With rev-vdW-DF2, we obtain for Au7Cu (I4/mmm) (remark: doubtful) a D(E) averaged from about 0.2 eV below to about 0.2 eV above E$_F$ of 0.258 states/eV per atom.
With r²SCAN, we obtain for Pb2GeHgTe4 (Cmmm) (on the lattice of Pb2SnHgTe4) a D(E) averaged from about 0.2 eV below to about 0.2 eV above E$_F$ of 0.335 states/eV per atom.
With mTASK, we obtain for CdSnS (P3m1, No. 156) (+2.4% biaxial strain in the (0001) plane) a D(E) averaged from about 0.2 eV below to about 0.2 eV above E$_F$ of 0.265 states/eV per atom and an avg. Fermi velocity v$_F$ of 6.973 10⁵ m/s.
Calculations on gamma-TiCu (P4/nmm) (+1.5% shear strain between [001] and [100]) with MS1 yield a D(E) averaged from about 0.2 eV below to about 0.2 eV above E$_F$ of 0.584 states/eV per atom and an avg. Fermi velocity v$_F$ of 3.783 10⁵ m/s.
Calculations on TiTaSi (I4/mmm) with LDA yield a D(E) averaged from about 0.2 eV below to about 0.2 eV above E$_F$ of 0.554 states/eV per atom.
With HSE, we obtain for VPt (P4/nmm, No. 129) a D(E) averaged from about 0.2 eV below to about 0.2 eV above E$_F$ of 0.440 states/eV per atom and an avg. Fermi velocity v$_F$ of 6.441 10⁵ m/s.
Calculations on Hf8Cr (I4/mmm) (on the lattice of Nb8Cr) with vdW-DF-C09 yield a D(E) averaged from about 0.2 eV below to about 0.2 eV above E$_F$ of 1.343 states/eV per atom.
Calculations on Nb$_2$C$_3$ (Cmcm, No. 63) with GGA-PBEsol yield a D(E) averaged from about 0.2 eV below to about 0.2 eV above E$_F$ of 0.327 states/eV per atom.